β-gallium(III) oxide (C2/m, monoclinic), Ag-on-Ga substitution (AgGa), charge -1, spin 1/2, on the Ga site with 6 O at a mean 2.00 Å, about C1 symmetry, nucleus: Ag with 6 O at 2.08 to 2.41 Å, part of the defect and with the most spin by PBEsol on HSE06 geometries (remark: transition-metal guests' couplings missed their lab check; the orbital term is left out, and may be large) → isotropic hyperfine coupling constant of ¹⁰⁷Ag 56.9 MHz, silver-107 anisotropic hyperfine interaction parameter b (with A∥ = a + 2b) 31.3 MHz
wurtzite ZnO (P63mc), Ag on Zn's site next to Mg on Zn's site, charge 0, spin 1/2, about C1 symmetry, nucleus: Ag with 4 O at 2.08 to 2.29 Å, part of the defect and with the most spin by r2SCAN on HSE06 geometries (remark: transition-metal guests' couplings missed their lab check; the orbital term is left out, and may be large) → isotropic hyperfine coupling constant of ¹⁰⁷Ag 38.1 MHz, silver-107 anisotropic hyperfine interaction parameter b (with A∥ = a + 2b) -21.2 MHz